formula & symmetry & functional & clamped-ion dielectric permittivity ε(∞) & index of refraction (n) & birefringence δ & sub-bandgap reflectance & electronic part of the polarisability (α_el) [Å³ per formula unit] \\
\hline
monoclinic Ca2V(PO4)(P2O7) & P21/c, no. 14 & DFT-HSE06 & 2.91 & 1.70 & 0.037 & 0.068 & 18.6 \\